Calculated properties

r2SCAN meta-GGA predicts that interstitial O in amorphous InGaZnO4 of low density (5.53 g/cm³) (at a site where it rests at charge 0 as a peroxide ion, with O bonded to Ga at 1.87 Å, Zn at 1.95 Å, and O bonded to Zn at 1.96 Å, Zn at 2.19 Å) (remark: a learned potential made the glass; not checked against measurements, and a related check on crystals missed; a single hole may be bound too weakly; one site in one model; includes a lasting rearrangement of the glass; the holes would rather be in the valence band) has a transition level below conduction band (0/-1) of 1.79 eV and a transition level above valence band (0/-1) of -0.29 eV. DD-PBE0 gives oxygen interstitial (O_i) in amorphous In-Zn oxide with In:Zn = 5:1 (where at net charge 0 the defect is a peroxide dumbbell, its two O ends bound to In at 2.12/2.19 Å and 2.18/2.42 Å respectively) (remark: a learned potential made the glass; not checked against measurements, and a related check on crystals missed; one site in one model) a transition level below conduction band (0/-2) of 0.59 eV. HSE06 hybrid DFT gives interstitial O inside the layer in free-standing monolayer 2H-MoTe2 (remark: the defect holds the carrier little better than the perfect sheet does; a charge is only barely stable; such values missed their lab check) a transition level below conduction band (0/-1) of 0.07 eV. HISS predicts that O interstitial in 1:3:6 (In:Ga:Zn) amorphous In-Ga-Zn oxide (where at net charge 0 the defect is a peroxide dumbbell, its two O ends bound to Zn at 1.96/1.98 Å and 2.01/2.07 Å respectively) (remark: a learned potential made the glass; not checked against measurements, and a related check on crystals missed; a single hole may be bound too weakly; one site in one model; includes a lasting rearrangement of the glass) has a transition level below conduction band (0/-1) of 1.08 eV. HSE06 (relaxed in HSE06) predicts that an extra H atom placed interstitially in amorphous In-Ga-Sn-Zn oxide with In:Ga:Sn:Zn = 2:1:1:2 (145-atom supercell, sample 3) (remark: a learned potential made the glass; not checked against measurements; the RPA puts such levels lower in energy) has a transition level below conduction band (+1/-1, between each charge's most stable site, counting only the hydride at -1) of -0.71 eV and a transition level below conduction band (+1/-1, between each charge's most stable site) of -0.29 eV. HSE06 hybrid DFT gives O interstitial in 2:1:2 (In:Ga:Zn) amorphous In-Ga-Zn oxide (site that relaxes to a peroxide ion in charge state 0, with one O bonded to Ga at 2.12 Å and In at 2.23 Å and the second O to Ga at 1.94 Å and Zn at 1.97 Å) (remark: a learned potential made the glass; not checked against measurements, and a related check on crystals missed; a single hole may be bound too weakly; one site in one model; includes a lasting rearrangement of the glass) a transition level below conduction band (0/-1) of 0.54 eV, a transition level below conduction band (-1/-2) of 1.38 eV, a transition level above valence band (0/-1) of 1.83 eV and a transition level above valence band (-1/-2) of 1.00 eV. HSE06 hybrid DFT predicts that a substitutional nitrogen impurity (N_O) in an amorphous oxide of Ga and Zn in the atomic ratio 2:1 (O site originally coordinated by two Ga at 1.80 and 1.84 Å and one Zn at 2.13 Å) (remark: a learned potential made the glass; not checked against measurements, and a related check on crystals missed; a single hole may be bound too weakly; one site in one model; includes a lasting rearrangement of the glass) has a transition level below conduction band (+1/0) of 1.38 eV, a transition level below conduction band (0/-1) of 1.34 eV, a transition level above valence band (+1/0) of 1.52 eV and a transition level above valence band (0/-1) of 1.55 eV. r2SCAN meta-GGA predicts that interstitial H in amorphous In-Ga-Mg oxide (In:Ga:Mg = 1:1:1) (154-atom sample no. 6) (remark: a learned potential made the glass; not checked against measurements; the RPA puts such levels lower in energy) has a transition level below conduction band (+1/-1, between each charge's most stable site, counting only the hydride at -1) of -0.66 eV and a transition level below conduction band (+1/-1, between each charge's most stable site) of -0.25 eV. DD-RSH-CAM predicts that Ru on Ge's site in alpha-GeSe in Pnma (remark: less sure for a partly filled d or f shell; a charge may not be stable) has a transition level below conduction band (0/-1) of 0.27 eV and a transition level below conduction band (-1/-2) of 0.13 eV. HSE06 hybrid DFT predicts that O interstitial in 3:1:1 (In:Ga:Zn) amorphous In-Ga-Zn oxide (site hosting a peroxo group at defect charge 0, one O having Zn and In neighbors at 1.99 and 2.18 Å respectively, its partner three In at 2.15, 2.24 and 2.64 Å) (remark: a learned potential made the glass; not checked against measurements, and a related check on crystals missed; the RPA puts such levels lower in energy; one site in one model; includes a lasting rearrangement of the glass) has a transition level below conduction band (0/-2) of 0.48 eV. HSE06 hybrid DFT predicts that interstitial O in amorphous In-Zn oxide (In:Zn = 2:1) (at a site where it rests at charge 0 as a peroxide ion, with O bonded to Zn at 2.02 Å, In at 2.31 Å, and O bonded to In at 2.12 Å, Zn at 2.15 Å, Zn at 2.16 Å) (remark: a learned potential made the glass; not checked against measurements, and a related check on crystals missed; a single hole may be bound too weakly; one site in one model; includes a lasting rearrangement of the glass; a lower form of another sort isn't counted) has a transition level below conduction band (-1/-2) of 1.02 eV and a transition level above valence band (-1/-2) of 0.82 eV. HISS gives a substitutional fluorine impurity (F_O) in an amorphous oxide of Ga and Zn in the atomic ratio 5:1 (Ga–O bond distances of 1.83, 1.84 and 1.92 Å at this oxygen site before the defect is introduced) (remark: a learned potential made the glass; not checked against measurements; one site in one model; one of its charges may have a lower form; the ion has left its site, so it's more like an interstitial near a neutral vacancy; includes a lasting rearrangement of the glass) a transition level below conduction band (+1/-1) of 0.53 eV. HSE06 hybrid DFT gives an interstitial titanium atom (Ti_{i}) in monoclinic ZrO2 in #14 (remark: a lower state may be missing; less sure for a partly filled d or f shell; a charge may not be stable; the host's gap may be too narrow; this method missed its lab check) a transition level below conduction band (-1/-2) of 0.16 eV. rev-vdW-DF2 predicts that a vacancy of B beside O on N's site in free-standing monolayer h-BN (remark: the conduction band edge is a weakly bound state; an unsure charge correction; such values missed their lab check) has a transition level below conduction band (-1/-2) of -1.09 eV. r2SCAN meta-GGA gives an interstitial O2 molecule in amorphous Ga-Zn oxide (Ga:Zn = 1:2) (at a site beside a void where it rests at charge 0 as a triplet O2 molecule, with O bonded to no metal, and O bonded to Zn at 2.49 Å) (remark: a learned potential made the glass; not checked against measurements, and a related check on crystals missed; one site in one model) a transition level below conduction band (0/-2) of 0.44 eV, a transition level below conduction band (0/-1) of 0.48 eV and a transition level below conduction band (-1/-2) of 0.39 eV. HISS gives O interstitial in 4:1:1 (In:Ga:Zn) amorphous In-Ga-Zn oxide (where the defect of charge 0 is a peroxide species, first O coordinated to Zn at 2.01 Å and In at 2.21 and 2.65 Å, second to In at 2.20 and 2.26 Å) (remark: a learned potential made the glass; not checked against measurements, and a related check on crystals missed; a single hole may be bound too weakly; one site in one model; includes a lasting rearrangement of the glass) a transition level below conduction band (0/-1) of 0.34 eV and a transition level below conduction band (-1/-2) of 1.34 eV. r2SCAN meta-GGA predicts that H_O (one H on an O site) in amorphous In-Sn-Zn oxide with In:Sn:Zn = 4:1:1 (mean value over the sites) (remark: a learned potential made the glass; not checked against measurements; the RPA puts such levels lower in energy; some of its traps are shallow in r2SCAN, and may ionise in a larger cell; leaves out sites that trap nothing; at some sites another trap is over 1 eV lower) has a transition level below conduction band (+1/-1) of -1.22 eV and a transition level below conduction band (+1/-1, after any downhill hop at each charge) of -1.47 eV. HSE06 hybrid DFT predicts that interstitial H in amorphous In-Si oxide (In:Si = 14:1) (mean over samples) (remark: a learned potential made the glass; not checked against measurements; the RPA puts such levels lower in energy) has a transition level below conduction band (+1/-1, between each charge's most stable site, counting only the hydride at -1) of -1.35 eV. HSE06 (relaxed in HSE06) gives oxygen interstitial (O_i) in amorphous In-Ga oxide with In:Ga = 3:1 (at a site where it rests at charge 0 as a peroxide ion, with O bonded to In at 2.18 Å, In at 2.20 Å, In at 2.37 Å, and O bonded to Ga at 2.14 Å, In at 2.19 Å) (remark: a learned potential made the glass; not checked against measurements, and a related check on crystals missed; the RPA puts such levels lower in energy; one site in one model) a transition level below conduction band (0/-2) of 0.53 eV. HSE06 hybrid DFT gives oxygen vacancy in amorphous In–Mg–O (In:Mg = 5:1) (5-site average, local environment of the O site: 4 In) (remark: a learned potential made the glass; not checked against measurements; the RPA puts such levels lower in energy; leaves out sites that trap nothing; some of its traps are shallow in r2SCAN, and may ionise in a larger cell) a transition level below conduction band (+2/0) of -0.79 eV and a transition level below conduction band (+2/0, after any downhill hop at each charge) of -0.93 eV. HSE06 hybrid DFT gives hydrogen interstitial (H_i) in amorphous Sn-Zn oxide with Sn:Zn = 1:2 (154-atom supercell, sample 5) (remark: a learned potential made the glass; not checked against measurements; the RPA puts such levels lower in energy) a transition level below conduction band (+1/-1, between each charge's most stable site, counting only the hydride at -1) of -0.75 eV and a transition level below conduction band (+1/-1, between each charge's most stable site) of -0.09 eV. DD-PBE0 predicts that O interstitial in 1:2:1 (In:Ga:Zn) amorphous In-Ga-Zn oxide (at a site where it rests at charge 0 as a peroxide ion, with O bonded to Ga at 1.91 Å, Zn at 1.94 Å, and O bonded to Ga at 1.87 Å) (remark: a learned potential made the glass; not checked against measurements, and a related check on crystals missed; a single hole may be bound too weakly; one site in one model; includes a lasting rearrangement of the glass) has a transition level below conduction band (-1/-2) of 2.01 eV and a transition level above valence band (-1/-2) of 1.83 eV. DD-PBE0 predicts that a substitutional nitrogen impurity (N_O) in an amorphous oxide of Ga and Zn in the atomic ratio 1:1 (Ga–O bond distances of 1.85, 1.86 and 1.87 Å at this oxygen site before the defect is introduced) (remark: a learned potential made the glass; not checked against measurements, and a related check on crystals missed; one site in one model) has a transition level below conduction band (+1/-1) of 1.92 eV and a transition level above valence band (+1/-1) of 2.49 eV. HSE06 hybrid DFT gives H interstitial in 1:1:1 (In:Sn:Zn) amorphous In-Sn-Zn oxide (150-atom supercell, sample 4) (remark: a learned potential made the glass; not checked against measurements; the RPA puts such levels lower in energy) a transition level below conduction band (+1/-1, between each charge's most stable site, counting only the hydride at -1) of -1.31 eV and a transition level below conduction band (+1/-1, between each charge's most stable site) of -0.81 eV.